MgNiFe₄O₈ (R3m) by r2SCAN+U -> basal-plane hole effective mass 4.2 m_0, m*h,∥c 2.4 m_0
trimagnesium dinitride (R3̄c) by r²SCAN -> basal-plane hole effective mass 4.8 m_0, m*h,∥c 0.35 m_0
CsC₃N₃Se₃ (C2/c) by r2SCAN+rVV10 -> mh* (10° from a) 1.2 m_0, hole effective mass at 10 degrees from the direction perpendicular to the ab plane 5.0 m_0
K4As2O7 (C2/c) by r²SCAN -> hole mass 12° off [101̄] 33 m_0
C9H7BrCuN3O2 (P-1) by r2SCAN+rVV10 -> mh* (2° from a) 1.7 m_0, effective mass of holes at 4° to the ac-plane normal 22 m_0
platinous sulfide (P4₂/mmc) by r²SCAN -> basal-plane hole effective mass 0.62 m_0, m*h,∥c 2.8 m_0
Ag2HgAuCl6 (P1) by r2SCAN+rVV10 -> hole mass 2° off [011] 4.5 m_0, hole mass 22° off [11̄0] 17 m_0
Na₂NpCl₆ (P4₂/mnm) by r2SCAN+rVV10 -> basal-plane hole effective mass 22 m_0, m*h,∥c 13 m_0